First-principles data

Within HSE03, a (110) film of InP (about 8 Å thick, with Sb for the outermost P) is found to have an ionization energy of 4.5 eV.
orthorhombic TiCuAl4 [Amm2] was studied in AM05, where its density of states within about 0.2 eV of the Fermi level equals 0.340 states/eV per atom.
The neutral Cs vacancy in orthorhombic CsScBr2Cl [Cmmm] (under +2.25% of biaxial strain in the (110) plane, 30-atom cell) was studied in PBEsol, where its density of states within about 0.4 eV of the Fermi level equals 0.532 states/eV per atom.
Within PET-MAD-S 1.6 (machine-learned potential), a (1 0 0) slab of tetragonal GaSb [I-4m2] (11.1 Å film) is found to have a surface energy of 0.4 J/m2.
monoclinic Zn2Ge2As3P [C2] was studied in PET-OMat-S (machine-learned potential), where its transverse speed of sound in a polycrystal equals 2.874 km/s and its elastic Debye temperature equals 334.7 K.
A neutral H interstitial defect in tetragonal NaFeAs [P4/nmm] (24-atom cell) was studied in PBEsol, where its density of states within about 0.4 eV of the Fermi level equals 0.531 states/eV per atom.
A (11-20) slab of rhombohedral Co2PtNi2 [R3m] (7.7 Å film) was studied in PBEsol, where its surface energy equals 2.4 J/m2.
A sheet of monoclinic ordered ZrSe1.5S0.5 [Cm] (1 layer) was studied in PBE+D3(BJ), where its electron affinity equals 5.2 eV.
In experiments on Te (P3121), the vacancy formation energy is 0.8 eV (single crystal, approximate, from quenched-in acceptor concentration attributed to vacancies, quenching). Within PBE, a neutral monovacancy in trigonal Te (27-atom cell, from the pure elements) (remark: doubtful) is found to have a formation energy of 1.0 eV.
tetragonal ordered Mg0.5Hg0.5Se [P-4m2] was studied in HSE06@PBE, where its calculated band gap equals 1.5 eV.
A neutral Ti vacancy in TiC [P63/mmc] (32-atom cell, C-rich) was studied in r2SCAN+rVV10 (remark: doubtful: it includes the strain energy of another functional's geometry), where its formation energy equals 7.4 eV.
The (111) surface of NiSi2 [Fm-3m] (6.2 Å film) was studied in PBE, where its density of states within about 0.2 eV of the Fermi level equals 0.427 states/eV per atom.
Within PBE, hexagonal Pd6Si2Ge [P-6] is found to have a density of states within about 0.4 eV of the Fermi level of 0.228 states/eV per atom and an energy of mixing from Pd2Si and Pd2Ge in the P31m structure of -14.69 meV/atom.
The neutral Mo vacancy (site 2 of 2) in δ3-MoN (32-atom cell, Mo-rich) was studied in LDA (remark: doubtful), where its formation energy equals 1.6 eV.
A (1 1 0) slab of chalcopyrite ZnSnP2 [I-42d] (6.0 Å film) was studied in PBE (remark: doubtful: it includes the strain energy of another functional's geometry), where its surface energy equals 0.8 J/m2.
Within PBE, the (001) surface of ScAg2 [I4/mmm] (4.5 Å film) is found to have a work function of 4.2 eV.
Within LAK, N substituting for C (site 4 of 4) in NbSi3C4 [P3m1] (25% N) is found to have a density of states within about 0.4 eV of the Fermi level of 0.197 states/eV per atom.
Within PBE+D3(BJ), a (11-20) slab of trigonal Al3P2As [P3m1] (7.8 Å film) is found to have an ionization energy of 5.6 eV.
The (010) surface of Ga3PSb2 [Imm2] (6.3 Å film) was studied in PBEsol, where its electron affinity equals 4.8 eV.
Within PBEsol, a Mg substitutional on Ag (site 1 of 2) in orthorhombic Ag2O [Cmme] (under +1.6% of biaxial strain in the (110) plane, 1 in 16) is found to have a mean distance from the doped site to its 2 nearest neighbours of 1.883 Å and a change in volume per atom of -3.724 %.
Hf5ZrN6O3 [Cm] was studied in PBE (remark: doubtful: it includes the strain energy of another functional's geometry), where its energy of mixing from Hf2N2O and Zr2N2O in the Cm structure equals 1.993 meV/atom.
Within PBE0@PBE, a (0 1 0) slab of monoclinic ordered AlP0.5As0.5 [Cm] (6.0 Å film) is found to have a calculated smallest direct gap of 1.654 eV.
A (11-20) slab of rhombohedral GaAlAsSb [R3m] (4.1 Å film) was studied in LDA, where its ionization energy equals 5.4 eV.
Within PET-OMat-S (machine-learned potential), orthorhombic BeCd2SSe2 [Imm2] is found to have a bulk modulus of 54 GPa.
A (0001) slab of alpha-Co (18.1 Å film) was studied in PW91, where its density of states within about 0.2 eV of the Fermi level equals 0.923 states/eV per atom, its spin polarisation near the Fermi level equals -66.33 % and its largest spin moment on one atom equals 1.684 μB.
Within PBEsol, hexagonal HfSiC2 [P63mc] is found to have a lattice constant a of 3.345 Å, a lattice constant c of 10.72 Å, a density of 7.375 g/cm³, a mean distance to the nearest neighbour of 1.945 Å and a shortest distance between two atoms of 1.852 Å.
As measured, AlN (P63mc) has a band gap of 6.2 eV (2H, direct). Within PBEsol, AlN is found to have a calculated band gap of 4.1 eV.
Within r2SCAN+D3(BJ), the neutral Ga vacancy (site 1 of 2) in monoclinic ordered Ga0.4Al0.6P [Cm] (30-atom cell) is found to have a calculated widest gap near the Fermi level of 1.092 eV and a calculated gap between filled and empty levels of 0.224 eV.
Within r2SCAN+D3(BJ), the neutral Hf vacancy in trigonal HfTaTe4 [P-3m1] (24-atom cell) is found to have a density of states within about 0.4 eV of the Fermi level of 0.585 states/eV per atom.
Within PBE+D3(BJ), triclinic HfTiBrCl7 [P1] is found to have a density of 3.457 g/cm³, a mean distance to the nearest neighbour of 2.339 Å, a lattice constant a of 6.143 Å, a lattice constant b of 6.310 Å, a lattice constant c of 7.261 Å and a mean distance from Cl to its nearest neighbour of 2.324 Å.
Within PBEsol, a Zn substitutional on Co (4-fold site) in cubic Co3O4 [Fd-3m] (1 in 12) is found to have a net spin moment of the cell of 3 μB and a largest spin moment on one atom of 2.217 μB.
TaTi3 [Fm-3m] was studied in r2SCAN (remark: doubtful: the cell and its end members may not have kept one structure), where its energy of mixing from Ta and Ti in the Im-3m structure equals -10.68 meV/atom.